Calculated properties

reaction MoH2(EtCp)2(g) + 2 NH3(g) → Mo(s) + 6 C2H4(g) + 2 HCN(g) by ωB97M-V with measured sublimation enthalpies (remark: this method missed its lab check) => enthalpy change of the reaction at 298 K 5.29 eV
reaction RuCp2(g) + CH3CH(CH3)OH(g) → Ru(s) + 2 CpH(g) + CH3C(CH2)OH(g) by ωB97M(2) with measured sublimation enthalpies (remark: the same calculation in ωB97M-V missed its lab check) => enthalpy change of the reaction at 298 K 2.01 eV
reaction Rh(CH2CHCH2)(CO)2(g) + 1/2 NH3(g) → Rh(s) + 5/6 CH3CHCH2(g) + 1/2 HCN(g) + 2 CO(g) + 1/2 H2(g) by CCSD(T) with measured sublimation enthalpies => enthalpy change of the reaction at 298 K 0.83 eV
reaction Ir(EtCp)(chd)(g) + 29/2 O2(g) → Ir(s) + 13 CO2(g) + 11/2 H2(g) + 3 H2O(g), chd: 1,3-cyclohexadiene by ωB97M(2) with measured sublimation enthalpies (remark: the same calculation in ωB97M-V missed its lab check) => enthalpy change of the reaction at 298 K -60.65 eV